DFT results

Calculations on K8Bi3Ta5O24 [No. 221] with HSE06 yield a formation energy per atom of -2.09 eV/atom.
Calculations on CdMnS2 [No. 156] with r2SCAN yield a formation energy per atom of -0.95 eV/atom.
With r2SCAN, we obtain for Pd3BH [No. 167] a formation energy per atom of -0.19 eV/atom.
With r2SCAN, we obtain for BeSiAs2 [No. 26] a formation energy per atom of -0.28 eV/atom.